{"formula": "rhombohedral F6 Ru1 Tl1", "sg": "R3̄m", "xc": "r2SCAN", "formation enthalpy [eV/atom]": -2.08}
{"formula": "rhombohedral La3 Mg1 Zn4", "sg": "R3̄m", "xc": "r2SCAN", "formation enthalpy [eV/atom]": -0.29}
{"formula": "rhombohedral Cu2 Pt1 Rh1", "sg": "R3̄m", "xc": "r2SCAN", "formation enthalpy [eV/atom]": -0.05}
{"formula": "orthorhombic K1 Nb1 O6 W1", "sg": "Ima2", "xc": "r2SCAN", "formation enthalpy [eV/atom]": -2.60}